Computed values

Q: What does PBEsol on rescaled r²SCAN geometries give for O hopping between interstitial positions in orthorhombic CMo₂ (space group Pbcn) (remark: not checked against measurements; the lowest interstitial has a host atom off its site, which may take a high barrier to reach; in the undisturbed crystal it would dissolve less, bind to vacancies more strongly and perhaps move faster; reaching this path from the most stable site may cost more)?
A: The migration barrier for 3D diffusion without ZPE correction is 2.04 eV and the 3D diffusion barrier with r2SCAN zero-point correction is 2.00 eV.